According to r2SCAN+rVV10, the reaction [C2H5O]* + Hf(NMe2)4 → NMe2* + [C2H5O]Hf(NMe2)3 (Hf(NMe2)4 = tetrakis(dimethylamido)hafnium) at a full inhibitor layer of ethanol (bound by EtOH + OH* → C2H5O* + H2O; 5.9 per nm²), less one molecule per cell, on amorphous HfO₂ surface with an OH density of 6.7 nm⁻² (A = 1.19 nm² per cell) (remark: an unconfirmed saddle; one patch of a glass that a learned potential made) has a Bader charge of the reacting O atom at the transition state of -1.25 e and a Bader charge of the reacting N atom at the transition state of -1.28 e. At the r2SCAN+rVV10 level, the reaction RuCpEt(CO)2 → Ru(C5H5)Et(CO)* + CO (RuCpEt(CO)2 = dicarbonyl(cyclopentadienyl)(ethyl)ruthenium) on hydroxylated (1̄11) surface of monoclinic ZrO₂, with 4.5 bridging OH groups per nm² (A = 1.33 nm² per cell) shows a Bader charge of the reacting O atom at the transition state of -1.26 e, a Bader charge of the reacting Ru atom at the transition state of 0.84 e and a Bader charge of the reacting C atom at the transition state of 1.05 e. According to r2SCAN+rVV10, the reaction RuO4 → RuO3* + O* at a full inhibitor layer of butyl(dimethylamino)dimethylsilane (bound by SiMe2(nBu)(NMe2) → SiC8H20N* + ½ H2; 1.9 per nm²) on bare Ru(0001) (1.57 nm² cell) (remark: an unconfirmed saddle; the inhibitors move aside, over an unknown barrier) has a Bader charge of the reacting O atom at the transition state of -0.98 e. According to r2SCAN+rVV10, the reaction O-H* + Ru(cymene)(chd) → O-Ru(chd)(cymene·H)* (Ru(cymene)(chd) = (1,3-cyclohexadiene)(p-cymene)ruthenium) at a full inhibitor layer of bis(dimethylamino)dimethylsilane (bound by SiMe2(NMe2)2 + H* → SiC4H12N* + C2H7N; 0.7 per nm²) on methylated amorphous SiO2 (a model of SiOCH), with 2.8 Si-CH3 and 1.4 OH per nm² (1.45 nm² cell) (remark: an unconfirmed saddle; one patch of a glass that a learned potential made; the slab may have a lower form) has a Bader charge of the reacting O atom at the transition state of -1.44 e, a Bader charge of the reacting H atom at the transition state of 0.42 e, a Bader charge of the reacting Ru atom at the transition state of 0.79 e and a Bader charge of the reacting C atom at the transition state of -0.16 e. According to r2SCAN+rVV10, the reaction O-H* + HfCl4 → O-HfCl3* + HCl (first ligand exchange) on OH-terminated amorphous Ta₂O₅ (4.7 OH nm⁻²) (in-plane supercell area of 1.27 nm²) (remark: one patch of a glass that a learned potential made; charges from the smooth valence density) has a Bader charge of the reacting O atom at the transition state of -1.21 e, a Bader charge of the reacting H atom at the transition state of 0.47 e, a Bader charge of the reacting Hf atom at the transition state of 2.49 e and a Bader charge of the reacting Cl atom at the transition state of -0.54 e. At the r2SCAN+rVV10 level, the reaction O-H* + PH3 → O-PH2* + H2 on amorphous Al₂O₃ surface with an OH density of 7.2 nm⁻² (A = 1.11 nm² per cell) (remark: one patch of a glass that a learned potential made; other bonds change too; the slab has a lower form) shows a Bader charge of the reacting O atom at the transition state of -1.45 e and a Bader charge of the reacting P atom at the transition state of 1.59 e. According to r2SCAN+rVV10, the reaction O-H* + Mo(NtBu)2(NMe2)2 → O-Mo(NtBu)(NHtBu)(NMe2)2* (Mo(NtBu)2(NMe2)2 = bis(tert-butylimido)bis(dimethylamido)molybdenum) on β-phase Si₃N₄(0001) covered by 6.0 OH and 6.0 NH per nm² (A = 1.50 nm² per cell) (remark: the slab has a lower form) has a Bader charge of the reacting O atom at the transition state of -1.55 e, a Bader charge of the reacting H atom at the transition state of 0.55 e, a Bader charge of the reacting Mo atom at the transition state of 2.28 e and a Bader charge of the reacting N atom at the transition state of -1.19 e. According to r2SCAN+rVV10, the etch step *ZnF + HF(g) → *ZnF-F + H (on 1 O) (HF splitting its H-F bond) on fluorinated wurtzite ZnO(0001), with 5.6 bridging F per nm² (O–Zn = 1.93/1.93/1.93/1.98 Å for one O of the site before the step, 1.08 nm² supercell) (remark: the polar slab has an unscreened field; charges from the smooth valence density) has a Bader charge of the reacting O atom at the transition state of -1.29 e, a Bader charge of the reacting Zn atom at the transition state of 1.31 e, a Bader charge of the reacting F atom at the transition state of -0.76 e and a Bader charge of the reacting H atom at the transition state of 0.65 e. According to r2SCAN+rVV10, the etch step *W + *O → WO(g) (the W is an adatom, and takes O from the terrace) on W(110) with a terrace O density of 0.9 per nm² (surface area of 1.13 nm² per cell) has a Bader charge of the reacting O atom at the transition state of -1.18 e. At the r2SCAN+rVV10 level, the reaction MoO2Cl2 → MoOCl2* + O* at a full inhibitor layer of trichloro(propyl)silane (bound by Si(nPr)Cl3 → SiC3H7* + 3 Cl*; 2.0 per nm²) on bare Mo(110) surface (A = 1.54 nm² per cell) (remark: the inhibitors move aside, over an unknown barrier) shows a Bader charge of the reacting O atom at the transition state of -1.11 e. According to r2SCAN+rVV10, the reaction Mo(MeCp)(CO)2(NO) → Mo(MeCp)(CO)(NO)* + CO (Mo(MeCp)(CO)2(NO) = dicarbonyl(methylcyclopentadienyl)(nitrosyl)molybdenum) on model native oxide of Cu: Cu₂O(100), bridging OH coverage 5.6 per nm² (A = 1.43 nm² per cell) has a Bader charge of the reacting O atom at the transition state of -1.19 e, a Bader charge of the reacting Mo atom at the transition state of 1.59 e and a Bader charge of the reacting C atom at the transition state of 0.88 e. At the r2SCAN+rVV10 level, the reaction [C5H7O2]* + Ru(dmbd)(CO)3 → [C5H7O2]Ru(dmbd)(CO)2* + CO (Ru(dmbd)(CO)3 = tricarbonyl(2,3-dimethylbutadiene)ruthenium) at a full inhibitor layer of acetylacetone (enol) (bound by Hacac → C5H7O2* + ½ H2; 2.7 per nm²) on bare Cu(111) surface (A = 1.48 nm² per cell) shows a Bader charge of the reacting O atom at the transition state of -1.21 e, a Bader charge of the reacting Ru atom at the transition state of 0.88 e and a Bader charge of the reacting C atom at the transition state of 1.14 e.